Simulation summary

one V atom on free-standing 1L 1H-MoS₂ with a 21.8°-misoriented 5-7 tilt boundary with S-S bonds; RPBE on r²SCAN+rVV10 geometries (remark: the same calculation in r2SCAN+rVV10 missed its lab check); binding energy (at its deepest site, against the free atom, positive if bound) 6.21 eV; energy relative to the free atom (at the transition state for passing through) -4.16 eV; energy relative to an adatom on the pristine sheet (at its deepest site) -4.19 eV; energy relative to an adatom on the pristine sheet (at the transition state for passing through) -2.14 eV
single Mo atom on freestanding monolayer 1H-MoSe₂ with an O_Se substitutional defect in the upper face; rev-vdW-DF2 on r²SCAN+rVV10 geometries (remark: the same calculation in r2SCAN+rVV10 missed its lab check); binding energy (at its deepest site, against the free atom, positive if bound) 3.26 eV; energy relative to the free atom (at the transition state for passing through) -1.17 eV; energy relative to an adatom on the pristine sheet (at its deepest site) -2.14 eV; energy relative to an adatom on the pristine sheet (at the transition state for passing through) -0.06 eV
single Cd adatom on suspended graphene with a tetravacancy made by removing one C atom and its three neighbours, each of its 6 edge atoms terminated by one H; RPBE on r²SCAN+rVV10 geometries (remark: the same calculation in r2SCAN+rVV10 missed its lab check); binding energy (at its deepest site, against the free atom, positive if bound) -0.13 eV; energy relative to the free atom (at the transition state for passing through) 2.87 eV; energy relative to an adatom on the pristine sheet (at its deepest site) 0.02 eV; energy relative to an adatom on the pristine sheet (at the transition state for passing through) 2.75 eV
one Ni atom on free-standing intact monolayer h-BN under 4% biaxial tension; HSE06+rVV10 on r²SCAN+rVV10 geometries (remark: the same calculation in r2SCAN+rVV10 missed its lab check); binding energy (at its deepest site, against the free atom, positive if bound) 0.45 eV; energy relative to the free atom (at the transition state for passing through) 3.34 eV
one Cu atom on free-standing monolayer h-BN with a single B vacancy, at 2% biaxial tension; rev-vdW-DF2 on r²SCAN+rVV10 geometries (remark: the same calculation in r2SCAN+rVV10 missed its lab check); binding energy (at its deepest site, against the free atom, positive if bound) 6.24 eV; energy relative to the free atom (at the transition state for passing through) -5.59 eV; energy relative to an adatom on the pristine sheet (at its deepest site) -5.85 eV; energy relative to an adatom on the pristine sheet (at the transition state for passing through) -5.21 eV
single Ir atom on free-standing graphene with a single C vacancy (biaxial tension, 4%); rev-vdW-DF2 on r²SCAN+rVV10 geometries (remark: the same calculation in r2SCAN+rVV10 missed its lab check); binding energy (at its deepest site, against the free atom, positive if bound) 10.53 eV; energy relative to the free atom (at the transition state for passing through) -8.88 eV; energy relative to an adatom on the pristine sheet (at its deepest site) -8.70 eV; energy relative to an adatom on the pristine sheet (at the transition state for passing through) -7.05 eV
one titanium atom on an unsupported, defect-free monolayer of 1T-PtS₂; HSE06+rVV10 on r²SCAN+rVV10 geometries (remark: the same calculation in r2SCAN+rVV10 missed its lab check); binding energy (at its deepest site, against the free atom, positive if bound) 5.65 eV
copper (Fm3̄m), Al_Cu–Si_Cu defect pair, periodic simulation cell of 108 sites; PBEsol on rescaled r²SCAN geometries (remark: the same calculation in r2SCAN missed its lab check on indium's pairs in Cu and Ag; may not be converged with the k-mesh); binding energy (of the most stable configuration found, positive if they attract) -0.006 eV
one Al atom on free-standing monolayer h-BN with a six-atom hole (one ring); RPBE on r²SCAN+rVV10 geometries (remark: the same calculation in r2SCAN+rVV10 missed its lab check); binding energy (at its deepest site, against the free atom, positive if bound) 4.92 eV; energy relative to an adatom on the pristine sheet (at its deepest site) -4.96 eV
Ag single atom on defective free-standing 1H-MoS₂ monolayer with a seven-atom vacancy (1 Mo + its 6 S neighbours); rev-vdW-DF2 on r²SCAN+rVV10 geometries (remark: the same calculation in r2SCAN+rVV10 missed its lab check; the empty opening is metastable); binding energy (at its deepest site, against the free atom, positive if bound) 4.41 eV; energy relative to an adatom on the pristine sheet (at its deepest site) -3.70 eV
single Ti atom on freestanding graphene with a divacancy reconstructed into three pentagons and three heptagons; HSE06+rVV10 on r²SCAN+rVV10 geometries (remark: the same calculation in r2SCAN+rVV10 missed its lab check); binding energy (at its deepest site, against the free atom, positive if bound) 3.74 eV; energy relative to the free atom (at the transition state for passing through) 0.44 eV; energy relative to an adatom on the pristine sheet (at its deepest site) -2.40 eV; energy relative to an adatom on the pristine sheet (at the transition state for passing through) 1.78 eV
one manganese atom on an unsupported, defect-free monolayer of GaSe; r²SCAN+rVV10 (remark: this method missed its lab check); binding energy (at its deepest site, against the free atom, positive if bound) 1.36 eV; energy relative to the free atom (at the transition state for passing through) -0.18 eV; energy relative to bulk Mn (at its deepest site) 2.09 eV; energy relative to bulk Mn (at the transition state for passing through) 3.28 eV